Computed values

NiAu$_{2}$In$_{4}$ [R$\bar{3}$m, rhombohedral], constrained to the PdAu$_{2}$In$_{4}$ lattice / PBEsol / density of states N(E) averaged over approximately E$_{F}$ ± 0.2 eV: 0.426 states/eV per atom
PdAu$_{4}$Sn [C2/m, monoclinic] / optB86b-vdW / density of states N(E) averaged over approximately E$_{F}$ ± 0.2 eV: 0.348 states/eV per atom